DFT results

Within r2SCAN, Sc3Si5 (Fdd2) is found to have a volume of 17 Å³ per atom.
SrNb2Si4O14 (Pc) was studied in r2SCAN, where its volume equals 14 Å³ per atom.
TbBO3 (terbium borate) (R-3c) was studied in r2SCAN, where its volume equals 12 Å³ per atom.
Fe3Ir2TeS12 (P21/m) was studied in r2SCAN, where its volume equals 17 Å³ per atom.